First-principles data

We ran r²SCAN+rVV10 on V lattice-matched in-plane to an Pt(100) substrate (remark: this method missed its lab check on wetting; the program warned about an electronic state) and found that its energy per atom to bury the first monolayer beneath the top substrate layer is -1.45 eV. We ran r2SCAN on the (O(C)–O(C)) defect complex in 4H-SiC (4H polytype, charge 0, C1 symmetry, local vibrational mode: the highest of 2, mainly a stretch of Si-O) (remark: may lie within the host's longitudinal optical band) and found that its harmonic vibrational frequency is 1001 cm-1, its harmonic mode frequency ω (¹⁸O/¹⁸O defect instead of ¹⁶O/¹⁶O) is 987 cm-1 and its harmonic wavenumber (¹³C in place of ¹²C at a nearby C) is 981 cm-1. When an O atom (bonded to 1 In and 2 Zn; 2.65 Å from the defect) at an O vacancy holding two H (charge +2; as one H on metal and a hydroxyl; the missing O was bonded to 2 In and 1 Zn; nearest metals In at 2.0 Å, Zn at 2.5 Å, Zn at 2.8 Å, Zn at 3.7 Å and Ga at 4.0 Å) in low-density non-crystalline InGaZnO4 (mass density 4.75 g/cm³) is calculated with LAK on r²SCAN geometries (remark: such values missed their lab check; a learned potential made the glass; includes a lasting rearrangement of the glass), the ¹⁷O C_Q is 4.83 MHz. When an O atom (bonded to 2 In and 1 Ga; 2.95 Å from the defect) at an O vacancy holding one H (charge -1; as H on metal; the missing O was bonded to 4 In; nearest metals In at 1.9 Å, In at 2.0 Å, In at 2.3 Å, In at 2.3 Å and Ga at 3.5 Å) in amorphous In-Ga-Zn oxide (In:Ga:Zn = 3:1:2) is calculated with r2SCAN (remark: not checked against measurements; a learned potential made the glass; metals trap two of the electrons, and in HSE06 such forms are almost never as stable as charge +1; without the cell's charged background, about 0.2 eV higher per unit of positive charge; with the core hole its sign may differ), the initial-state O 1s binding energy relative to the average for oxygen in the defect-free film is -0.58 eV and the initial-state O 1s core-level binding energy shift relative to the same atom in the defect-free structure is -0.20 eV. We ran PBEsol on substitutional Sb on Si sites at the (103)[010] symmetric tilt grain boundary of C11b-WSi2 (one segregated atom for every 1.00 nm² of boundary) (remark: not checked against measurements) and found that its minimum segregation energy over all sites, relative to a substitutional site in bulk WSi2 (negative if bound) is -0.48 eV. We ran scalar-relativistic LDA on an isolated pair of neutral F and Cu atoms (lowest electronic state found, relative to the separate atoms) (remark: not checked against measurements) and found that its pair potential V(r) at r = 0.45 Å is 685.2 eV, its pair potential V(r) at r = 0.5 Å is 487.7 eV, its pair potential V(r) at r = 0.6 Å is 262.8 eV, its pair potential V(r) at r = 0.7 Å is 150.4 eV, its pair potential V(r) at r = 0.8 Å is 88.23 eV and its pair potential V(r) at r = 0.9 Å is 50.67 eV. When Ce-doped monoclinic ZrO2 (P21/c) with 12.5% of the cations substituted and the dopants clustered on neighboring sites (unstrained Zr28Ce4O64 supercell) is calculated with r2SCAN, the shortest cell edge in the pseudocubic setting is 5.218 Å, the intermediate axis length of the pseudocubic unit cell is 5.245 Å and the longest pseudocubic lattice constant is 5.401 Å. When wurtzite Al0.67Sc0.33N doped with 8.33% B on the cation sites (unstressed, one Al28Sc16B4N48 SQS, +P to −P along the lowest unconstrained path located, 48 f.u. switched) is calculated with LDA (remark: not checked against measurements), the ΔEsw (switching barrier) is 50.6 meV per formula unit. When one NH3 molecule in a-SiO2 with a low mass density (TS geometry at one supercell's bottleneck, ringed by 8 Si and 8 O atoms and centred 2.74 Å from the nearest atom of the empty host, with a closest H–O contact of 2.21 Å) is calculated with r²SCAN+rVV10 (remark: the glass is a bond-switching model; the top is approximate, as no saddle converged), the largest harmonic wavenumber of the guest species with the host immobilized is 3600 cm-1, the ω_harm of the guest (2nd highest mode, fixed host) is 3590 cm-1, the 3rd highest harmonic frequency from the guest-only partial Hessian is 3470 cm-1, the harmonic vibrational frequency of the guest's 4th highest mode with the glass atoms frozen is 1660 cm-1, the harmonic vibrational frequency of the guest's 5th highest mode with the glass atoms frozen is 1640 cm-1 and the harmonic vibrational frequency of the guest's 6th highest mode with the glass atoms frozen is 1040 cm-1. When a Ge(B) center in BN in F-43m is calculated with DD-RSH-CAM (remark: this method missed its lab check), the E(+/0) - E_VBM is 6.41 eV and the E_CBM - E(+/0) is 0.13 eV. When the aqueous conversion of [CeBr(H2O)8]²⁺ (tricapped trigonal prismatic, doublet) to [CeBr(H2O)7]²⁺ (dodecahedral, doublet) (stoichiometry completed with H₂O(l)) is calculated with ωB97M-V/SMD//B3LYP-D4 with no outer waters (remark: not checked against measurements), the standard Gibbs energy difference (products − reactants) at 25 °C is 4.1 kJ/mol. When the fragmentation of gaseous AlH(CF3) into AlH and CF3⁻ upon electron capture is calculated with PBE0-D3(BJ)//ωB97X-D3(BJ) (remark: not checked against measurements), the reaction threshold energy from thermochemistry at 0 K is 0.39 eV. We ran r2SCAN on an O atom (neighbours Ga at 1.90 Å (which has 4 O), Zn at 1.99 Å (4 O), Zn at 2.14 Å (3 O), In at 2.19 Å (5 O); 3.0 Å from the defect) at an O vacancy (charge +1; the missing O was bonded to 2 In and 2 Zn; nearest metals Zn at 2.0 Å, Zn at 2.0 Å, In at 2.5 Å, In at 2.7 Å and Zn at 2.8 Å) in amorphous InGaZnO_x (In/Ga/Zn molar ratio 5/1/3) (remark: a learned potential made the glass; it may ionize in a larger cell; this form is never the stable one in HSE06) and found that its s-channel spin population in the atom's projector augmented-wave sphere is 0.008 electrons and its p-electron spin moment of the atom within its PAW sphere is 0.036 electrons. When Cl segregated at the Σ9 (114)[1-10] symmetric tilt grain boundary in fcc Cu (solute swapped for a Cu atom 3.6 Å from the plane of the boundary, one per 1.08 nm² of boundary area) is calculated with r2SCAN (remark: this method missed its lab check), the solute segregation energy, referenced to a substitutional site in bulk Cu (negative values favour segregation) is -0.36 eV. We ran binary-encounter-Bethe (BEB) theory on Hartree-Fock orbitals with an ωB97M-V threshold on gaseous SiMe3(OPh) (name: trimethyl(phenoxy)silane) (remark: not checked against measurements) and found that its Maxwellian electron-impact ionization rate coefficient at Te = 2 eV is 6.8e-16 m³/s, its Maxwellian electron-impact ionization rate coefficient at Te = 3 eV is 5e-15 m³/s, its Maxwellian electron-impact ionization rate coefficient at Te = 5 eV is 3.1e-14 m³/s and its Maxwellian electron-impact ionization rate coefficient at Te = 10 eV is 1.7e-13 m³/s. When an ordered monolayer of the amine C4H11N (R-NH2 → RNH2*, R = butyl) on clean monoclinic ZrO2(-111) (molecules packed at 2.25 per nm², 1 to a cell) is calculated with rev-vdW-DF2 (remark: this kind of calculation missed its lab check; such tilts were far too large), the chain tilt angle from the surface normal is 74 °. When a free pair of neutral zinc and tungsten atoms (b = 0 trajectory on the lowest electronic state found, as a function of relative translational energy) is calculated with scalar-relativistic PBE0 (remark: not checked against measurements), the internuclear separation at closest approach for E = 300 eV is 0.872 Å, the internuclear separation at closest approach for E = 1000 eV is 0.655 Å and the internuclear separation at closest approach for E = 3000 eV is 0.4804 Å. We ran DD-PBE0 + transition-state theory with r²SCAN prefactors on an O vacancy in amorphous In-Ga oxide (In:Ga = 1:2) (180-atom sample no. 7) (remark: a learned potential made the glass; not checked against measurements) and found that its Ea(D) of the defect (q = +2, 100–400 °C) is 2.09 eV and its log10 D0 (cm²/s), q = +2, 100–400 °C is -0.7. We ran r²SCAN+rVV10 on a full inhibitor layer of benzenethiol (bound by PhSH → C6H5* + S* + ½ H2) on bare Mo(110) (1.54 nm² cell, 2.0 molecules per nm²) (remark: the first product reacted further; this form may be reached only by further steps) and found that its widest pinhole diameter upon removal of the most weakly adsorbed molecule is 4.9 Å, its fractional coverage based on van der Waals radii is 0.83, its widest opening diameter is 2.2 Å and its average adsorbate height above the surface (to the top atom of each molecule) is 2.9 Å. We ran r²SCAN with spin–orbit coupling on the lutetium nickel boride Lu3Ni7B2 in P63/mmc (after r2SCAN structural relaxation) and found that its areal ballistic conductance for transport normal to the (0001) plane is 0.495 ×10¹⁵ S/m², its areal ballistic conductance for transport normal to the (10-10) plane is 0.326 ×10¹⁵ S/m², its areal ballistic conductance for transport normal to the (11-20) plane is 0.331 ×10¹⁵ S/m² and its areal ballistic conductance for transport normal to the (10-11) plane is 0.360 ×10¹⁵ S/m². When MoO2Cl2 adsorbed on a full inhibitor layer of ethanol (bound by EtOH → C2H5O* + ½ H2; 5.7 per nm²), less one molecule per cell, on clean Ru(0001) surface (1.57 nm² supercell) is calculated with transition-state theory on r²SCAN+rVV10 (remark: not checked against measurements; it binds more strongly between the inhibitors; the adsorbed precursor is ionized, so this holds only at about one per cell; with estimated vibrations), the activation energy for molecular desorption from the Arrhenius equation at 400 °C is 0.54 eV, the log10 of the pre-exponential factor for molecular desorption in s⁻¹ at 400 °C is 16.4, the log10 of the molecular desorption rate constant in s⁻¹ at 250 °C is 11.2, the log10 of the molecular desorption rate constant in s⁻¹ at 400 °C is 12.4 and the log10 of the molecular desorption rate constant in s⁻¹ at 550 °C is 13.1. We ran LDA on r²SCAN geometries on slip by 1/2[1-10] on (111) in AlAs in F-43m (in the shuffle set, under 3% tensile strain along the plane's normal, counting the work against that constant stress) (remark: not checked against measurements) and found that its unstable stacking fault energy γ_usf with in-plane relaxation also allowed is 995 mJ/m². When gas-phase silyl group transfer between MoCl4 and SiH4 producing Mo(SiH3)Cl3 and HCl is calculated with r²SCAN-D4//ωB97X-D3(BJ) (remark: not checked against measurements), the 298 K activation enthalpy for the triplet channel measured from the separated-reactant asymptote is 116.8 kJ/mol. We ran PBEsol on the clean AlN(10-10) surface with an adsorbed Rh_3 cluster (lowest-energy structure found, unreacted with the surface) (remark: the same calculation in r2SCAN+rVV10 missed its lab check) and found that its cluster binding energy per atom vs. separated adatoms on the surface (positive = bound) is 0.74 eV, its reaction energy for cluster(N) → cluster(N−1) + isolated adatom, all adsorbed is 1.12 eV, its energy per metal atom referenced to the bulk phase of the metal is 1.85 eV and its cohesive energy per atom of the adsorbed cluster, including its bonding to the surface, vs. free atoms (positive = bound) is 4.82 eV.